Calculated properties

[HSE] Sr3OTe2 [C2/c]: theoretical VBM–CBM gap = 3.27 eV